At the r2SCAN+U level, rhombohedral SrNi2P2O8 (R-3, no. 148) shows a largest atomic moment of 1.72 μB, a magnetisation of 0.00 T and a lead of parallel spins over the best other order of -6 meV per magnetic atom.

According to r2SCAN+U+rVV10, rhombohedral BiFeO3 (R3c) has a largest atomic moment of 3.89 μB, a magnetisation of 0.00 T and a lead of parallel spins over the best other order of -218 meV per magnetic atom. Experiment gives it an ordered moment of 3.75 μB (R3c, for Fe). Experiment gives BiFeO3 (R3c) a saturation magnetisation of 0.0013 T (298 K, approximate, epitaxial film of an antiferromagnet).

At the r2SCAN level, hexagonal In2CoZr6 (P-62m, no. 189) (remark: the magnetic order is undecided) shows a largest atomic moment of 0.14 μB, a magnetisation of 0.10 T and a size of the spin polarisation at Fermi level of 7 %.

At the r2SCAN level, triclinic TiRhCu2O6 (P-1, no. 2) shows a largest atomic moment of 0.67 μB, a magnetisation of 0.02 T and a size of the spin polarisation at Fermi level of 11 %.